Computed values

DD-PBE0 on HSE06 geometries gives Cl on O's site next to Hf on Zr's site in monoclinic ZrO2 (space group P21/c) (charge 0, spin 1/2, on the O site with 3 Zr at a mean 2.09 Å, about C1 symmetry, nucleus: Zr with 6 O at 2.10 to 2.27 Å and 1 Cl at 2.44 Å, with the most spin) (remark: hardly checked against measurements for such a metal; much of the isotropic part may be the PAW potential's error; the isotropic part is numerically unsure by about 3 MHz; the orbital term is left out, and may be large; the isotropic part lacks core polarization) an isotropic hyperfine parameter a for zirconium-91 of 68.3 MHz.

HSE06 hybrid DFT predicts that a tungsten–vacancy defect pair (W_Hf–V_Zr) in HfZrO4 (space group Pc) (polar orthorhombic phase, Hf and Zr in alternate (001) planes, charge -3, spin 1/2, about C1 symmetry, nucleus: Zr with 7 O at 2.03 to 2.26 Å, 3.75 Å from the atom with the most spin) (remark: hardly checked against measurements for such a metal; the isotropic part is numerically unsure by about 3 MHz; the isotropic part lacks core polarization) has an isotropic hyperfine parameter a for zirconium-91 of -6.54 MHz.